First-principles data

At the DFT-r2SCAN level, Ca3Ir2Si3 [Cmcm] shows an average net Bader charge per Ca atom of 1.38 e, an average net Bader charge per Ir atom of -2.22 e and an average net Bader charge per Si atom of 0.10 e.
According to r2SCAN+rVV10, orthorhombic yttrium tin selenide YSn$_2$Se$_4$ [#63] has an average net Bader charge per Y atom of 1.94 e, an average net Bader charge per Sn atom of 1.06 e and an average net Bader charge per Se atom of -1.02 e.
At the r2SCAN+rVV10 level, rhombohedral potassium sodium lead chloride K$_3$Na$_3$PbCl$_8$ [#166] shows an average net Bader charge per K atom of 0.85 e, an average net Bader charge per Na atom of 0.89 e, an average net Bader charge per Pb atom of 1.27 e and an average net Bader charge per Cl atom of -0.81 e.
At the DFT-r2SCAN level, orthorhombic strontium lanthanum rhodium arsenide SrLa$_2$Rh$_4$As$_4$ [#47] shows an average net Bader charge per Sr atom of 1.41 e, an average net Bader charge per La atom of 1.63 e, an average net Bader charge per Rh atom of -0.57 e and an average net Bader charge per As atom of -0.60 e.